DFT results

Within r²SCAN, MnAl2 (I4/mmm) (no spin) is found to have a formation enthalpy of -0.1 eV per atom. W₂CrCu₃ (Pma2) was studied in r²SCAN, where its formation enthalpy equals 0.1 eV per atom. Within r2SCAN+rVV10, Ta₂PtTe₅ (Cmcm) (treated as non-magnetic) is found to have a formation enthalpy of -0.4 eV per atom. Ga(CO₃)F (P2₁/c) was studied in r2SCAN+rVV10, where its formation enthalpy equals -1.9 eV per atom. Y₆Co₁₃Cu₅ (P3̄m1) was studied in r²SCAN, where its formation enthalpy equals -0.1 eV per atom. Ta₂CuB₂ (R3̄m) was studied in r²SCAN, where its formation enthalpy equals -0.4 eV per atom. Fe5Pt (P-3m1) was studied in r²SCAN, where its formation enthalpy equals -0.2 eV per atom. Within r2SCAN+rVV10, Y2Pt2Te5 (C2/m) (no spin) is found to have a formation enthalpy of -1.0 eV per atom. Within r²SCAN, SrMn₃HfN₅ (P4/nmm) is found to have a formation enthalpy of -1.0 eV per atom. Within r2SCAN+U, GdMoO₃ (Pnma) is found to have a formation enthalpy of -2.9 eV per atom. Within r²SCAN, Ti₄Si (C2/m) is found to have a formation enthalpy of -0.4 eV per atom. KNi₂O₄ (P2₁/m) was studied in r2SCANh, where its formation enthalpy equals -1.3 eV per atom. FeIn₂Se₃S (P6₃/mmc) was studied in r2SCAN+rVV10, where its formation enthalpy equals -0.6 eV per atom. TmWO₃(PO₄) (P1̄) was studied in r2SCAN+rVV10, where its formation enthalpy equals -2.9 eV per atom. Within r2SCAN+U, Ni₂Rh₂O₅ (C2/c) is found to have a formation enthalpy of -1.0 eV per atom. Within r²SCAN, SrCrCoPdP₃ (Pnma) is found to have a formation enthalpy of -0.7 eV per atom. Within r²SCAN, MnPt₂B (R3m) is found to have a formation enthalpy of -0.3 eV per atom. Rb₄SeS₃ (Cmmm) was studied in r2SCAN+rVV10, where its formation enthalpy equals -1.1 eV per atom. Within r²SCAN, NbMn₃Ni₅ (R3) is found to have a formation enthalpy of -0.1 eV per atom. BiNi₂TiO₆ (R3) was studied in r2SCAN+U+rVV10, where its formation enthalpy equals -1.8 eV per atom. Fe₂CH₄S₃ (Cmcm) was studied in r2SCAN+rVV10, where its formation enthalpy equals -0.3 eV per atom. La₅YGe₄ (C2/m) was studied in r²SCAN, where its formation enthalpy equals -0.9 eV per atom. SrCoN (Cmcm) was studied in HSE, where its formation enthalpy equals -0.6 eV per atom. Within r2SCAN+rVV10, LaScC₂ (P4₂/mmc) is found to have a formation enthalpy of -0.2 eV per atom. Within r²SCAN, TaMoO (C2) is found to have a formation enthalpy of -1.3 eV per atom. Within r2SCAN+rVV10, Mn₂PdBi₂ (I4/mmm) is found to have a formation enthalpy of -0.1 eV per atom. MoMnC (P2/m) was studied in r²SCAN, where its formation enthalpy equals -0.1 eV per atom. Within r²SCAN, CaNF (P-1) is found to have a formation enthalpy of -2.4 eV per atom. Within r2SCAN+rVV10, NiAuO₂(NO₃) (P6₃/m) is found to have a formation enthalpy of -0.4 eV per atom. Within r2SCAN+rVV10, TaSe₂ (P3̄m1) (treated as non-magnetic) is found to have a formation enthalpy of -0.9 eV per atom. Within r2SCAN+rVV10, AgZn₃ScSe₅ (Pm) is found to have a formation enthalpy of -0.9 eV per atom. V2P (Amm2) was studied in r²SCAN, where its formation enthalpy equals -0.9 eV per atom.